We ran r2SCAN+rVV10 on orthorhombic Bi$_{5}$Nb$_{3}$O$_{15}$ [Pnc2] and found that its theoretical VBM–CBM gap is 1.72 eV. When orthorhombic YInSe$_{3}$ [Cmc2$_{1}$] is calculated with rev-vdW-DF2, the volume is 29.3 Å3/atom. When the (11$\bar{2}$6) face of rhombohedral SrY$_{2}$O [R$\bar{3}$m] is calculated with r2SCAN, the γ$_{surf}$ is 0.49 J/m2. When orthorhombic BaAu [Pnma] is calculated with r2SCAN, the bulk modulus B$_{0}$ is 34 GPa. We ran r2SCAN on the (001) face of tetragonal Mg$_{5}$Au$_{4}$Ge [P4/mmm] and found that its work function φ is 4.52 eV. We ran r2SCAN on rhombohedral Sc$_{2}$SiTe [R$\bar{3}$m] and found that its bulk modulus B$_{0}$ is 72 GPa. When the (112) face of orthorhombic Nd$_{2}$Co$_{2}$Ga [Immm] is calculated with r2SCAN, the γ$_{surf}$ is 1.10 J/m2. We ran r2SCAN+U on Ca8CrMo15O32 [C2/m] and found that its largest atom-resolved magnetic moment is 2.47 μB, its magnetisation μ$_{0M}$ is 0.00 T and its energy change from FM to the most stable non-FM ordering is -73 meV per magnetic atom. When triclinic Mn$_{2}$Al$_{13}$ [P$\bar{1}$] is calculated with r2SCAN, the enthalpy of formation is -0.06 eV per atom. We ran HSEsol on trigonal Rb$_{16}$K$_{7}$TlRh$_{8}$Cl$_{48}$ [P$\bar{3}$m1] and found that its D$_{calc}$ is 2.81 g/cm³ and its energy relative to competing phases is 5 meV per atom. When fresnoite (Ba$_{2}$TiSi$_{2}$O$_{8}$) is calculated with r2SCAN, the enthalpy of formation is -3.29 eV per atom. When anti-ThCr2Si2-type La$_{2}$BiO$_{2}$ is calculated with r2SCAN+rVV10, the elongation of the equilibrium crystal shape is 1.02, the flatness of the minimum-surface-energy crystal shape is 1, the Wulff area fraction of the main facet family is 45 %, the Wulff-averaged surface energy is 0.89 J/m2, the formation energy ΔE$_{f}$ for a 5 nm crystallite is -2.794 eV per atom and the sphericity of the Wulff shape is 0.92. When the (110) face of orthorhombic Ca$_{2}$HfO$_{4}$ [Pbca] is calculated with r2SCAN, the γ$_{surf}$ is 1.30 J/m2. When the (100) surface of LaPt2Si2 [P4/nmm] is calculated with r2SCAN, the γ$_{surf}$ is 1.27 J/m2. We ran HSE06 on monoclinic K$_{2}$Cu$_{4}$S$_{3}$ [C2/m] and found that its theoretical VBM–CBM gap is 1.12 eV. We ran r2SCAN on the (100) surface of ZrNb7Ga24 [P4/mmm] and found that its γ$_{surf}$ is 1.60 J/m2.